crystal  system  theory  remark  result
In-Ga-Zn oxide (amorphous, 2:3:1 metal atomic ratio)  O atom (bonded to 1 Ga and 3 Zn; 3.30 Å from the defect) at an O vacancy (charge +2; the missing O was bonded to 2 Ga and 1 Zn; nearest metals Ga at 1.7 Å, Ga at 2.3 Å, Zn at 2.5 Å, Ga at 3.4 Å and Zn at 3.7 Å)  LAK on r²SCAN geometries  such values missed their lab check; a learned potential made the glass; includes a lasting rearrangement of the glass; the sign means little, as η is near 1  oxygen-17 quadrupolar coupling C_Q -1.82 MHz
a-In-Zn-O (cation ratio In:Zn = 5:1)  O atom (bonded to 3 In and 1 Zn at 1.95 to 2.47 Å), defect-free, quenched sample 5  LAK on r²SCAN geometries  such values missed their lab check; a learned potential made the glass; the sign means little, as η is near 1  oxygen-17 quadrupolar coupling C_Q 2.02 MHz
amorphous-phase Ga2O3  O atom (bonded to 3 Ga; 2.34 Å from the defect) at an O vacancy with one H 3.0 Å away (charge -1; as H on metal; the missing O was bonded to 3 Ga; the metals nearest to the vacant site are Ga at 1.5 Å, Ga at 1.8 Å, Ga at 2.3 Å, Ga at 3.2 Å and Ga at 3.5 Å)  HSE06 on r²SCAN geometries  such values missed their lab check; a learned potential made the glass; metals trap two of the electrons  oxygen-17 quadrupolar coupling C_Q 6.48 MHz
a-Ga-Zn-O (cation ratio Ga:Zn = 5:1)  O atom (neighbours Ga at 1.80 Å (which has 3 O), Ga at 1.93 Å (4 O), Ga at 1.99 Å (5 O); 2.01 Å from the defect) at an O vacancy holding one H (charge +1; as H on metal; the missing O was bonded to 3 Ga and 1 Zn; nearest metals Ga at 1.7 Å, Ga at 2.1 Å, Ga at 2.3 Å, Zn at 2.8 Å and Ga at 3.5 Å)  DFT-r2SCAN  such values missed their lab check; a learned potential made the glass  oxygen-17 quadrupolar coupling C_Q 5.41 MHz; EFG asymmetry parameter η 0.42
a-In-Ga-O (cation ratio In:Ga = 2:1)  O atom (bonded to 2 In and 1 Ga; 3.83 Å from the defect) at an O vacancy holding one H (charge -1; as H on metal; the missing O was bonded to 1 In and 2 Ga; nearest metals Ga at 1.8 Å, Ga at 2.0 Å, In at 2.4 Å, Ga at 2.8 Å and In at 3.1 Å)  HSE06 on r²SCAN geometries  such values missed their lab check; a learned potential made the glass; it may ionize in a larger cell; metals trap two of the electrons, and in HSE06 such forms are almost never as stable as charge +1  oxygen-17 quadrupolar coupling C_Q 6.25 MHz
a-In-Ga-O (cation ratio In:Ga = 3:1)  O atom (bonded to 3 In; to 4 In without the defect; 2.73 Å from the defect) at an O vacancy holding one H (charge -1; as H on metal; the missing O was bonded to 4 In; nearest metals In at 1.7 Å, In at 2.3 Å, In at 2.4 Å, In at 2.7 Å and In at 3.2 Å)  LAK on r²SCAN geometries  such values missed their lab check; a learned potential made the glass; it may ionize in a larger cell; metals trap two of the electrons, and in HSE06 such forms are almost never as stable as charge +1; the sign means little, as η is near 1  oxygen-17 quadrupolar coupling C_Q -2.71 MHz
amorphous In-Ga-Zn oxide (In:Ga:Zn = 1:3:6)  O atom (bonded to 1 In, 1 Ga and 2 Zn; 3.12 Å from the defect) at an O vacancy holding one H (charge +1; as H on metal; the missing O was bonded to 3 In and 1 Zn; nearest metals In at 2.2 Å, In at 2.5 Å, Zn at 2.5 Å, In at 2.5 Å and In at 3.0 Å)  DFT-r2SCAN  such values missed their lab check; a learned potential made the glass  oxygen-17 quadrupolar coupling C_Q 1.85 MHz; EFG asymmetry parameter η 0.14
In-Ga-Zn oxide (amorphous, 1:1:2 metal atomic ratio)  O atom (bonded to 1 In and 3 Zn; 3.11 Å from the defect) at interstitial H (charge -1; as H on metal; nearest metals Zn at 1.6 Å, Zn at 1.9 Å, Ga at 2.5 Å, Zn at 2.6 Å and Ga at 3.0 Å)  DFT-r2SCAN  such values missed their lab check; a learned potential made the glass; usually not the lowest form at this charge  oxygen-17 quadrupolar coupling C_Q 3.21 MHz; EFG asymmetry parameter η 0.26
In-Ga-Zn oxide (amorphous, 4:1:1 metal atomic ratio)  O atom (bonded to 2 In and 1 Zn at 1.84 to 2.06 Å), defect-free, quenched sample 6  r²SCAN with semicore states  such values missed their lab check; a learned potential made the glass  oxygen-17 quadrupolar coupling C_Q 5.47 MHz
amorphous Ga-Zn oxide (Ga:Zn = 1:2)  O atom (bonded to 1 Ga and 3 Zn at 1.81 to 2.21 Å), defect-free, quenched sample 4  r²SCAN with semicore states  such values missed their lab check; a learned potential made the glass  oxygen-17 quadrupolar coupling C_Q -3.37 MHz
a-In-Ga-O (cation ratio In:Ga = 1:1)  O atom (neighbours In at 2.06 Å (which has 5 O), In at 2.10 Å (5 O), In at 2.17 Å (5 O); 2.94 Å from the defect) at interstitial H (charge -1; as H on metal; nearest metals In at 1.8 Å, In at 2.0 Å, Ga at 3.1 Å, Ga at 3.5 Å and Ga at 3.7 Å)  DFT-r2SCAN  such values missed their lab check; a learned potential made the glass; usually not the lowest form at this charge  oxygen-17 quadrupolar coupling C_Q 3.77 MHz; EFG asymmetry parameter η 0.62
amorphous In2O3  O atom (bonded to 3 In; to 4 In without the defect; 3.48 Å from the defect) at interstitial H (charge +1; as a hydroxyl; nearest metals In at 2.4 Å, In at 2.7 Å, In at 2.7 Å, In at 2.8 Å and In at 2.8 Å)  LAK on r²SCAN geometries  such values missed their lab check; a learned potential made the glass  oxygen-17 quadrupolar coupling C_Q -2.54 MHz